First-principles data

compound, space group, case, method, remark, result
SiC, P63mc, "P on Si's site at the Si core of the Frank partial of vacancy type, 4H polytype, Burgers vector 1/4[0001], line along ⟨11-20⟩, fault plane (0001), lowest core structure found, one defect per 12.3 Å of line", dielectric-dependent r2SCAN hybrid on r2SCAN geometries, the same calculation in r2SCAN missed its lab check in Si, "binding energy to the dislocation (positive if they attract, charge +1) 0.78 eV"
Ge, No. 227, "Cl on an interstitial site at the Shockley partial with a 90° angle between Burgers vector and dislocation line, Burgers vector 1/6⟨112⟩, line along ⟨110⟩, glide plane (111), core structure: glide set, with the single-period reconstruction, one defect per 16.1 Å of line", DFT (r2SCAN), "this method missed its lab check in Si; the clean core has a lower form, which was corrected for; the core shifts or is rebuilt, so it depends on the defects' spacing; may include the metastable core's own relaxation", "binding energy to the dislocation (positive if they attract, charge +1) 1.45 eV"
GaAs (gallium arsenide), No. 216, "Ge_Ga at the Ga core of the 30° Shockley partial dislocation, Burgers vector 1/6⟨112⟩, line along ⟨110⟩, glide plane (111), core structure: glide set, with its core atoms paired along the line, one defect per 16.0 Å of line", DFT (r2SCAN), "this method missed its lab check in Si; includes the potential of a charged line, which depends on the cell", "binding energy to the dislocation (positive if they attract, Fermi level 0.18 eV above the valence band) 0.76 eV; binding energy to the dislocation (positive if they attract, Fermi level 0.88 eV above the valence band) 0.76 eV"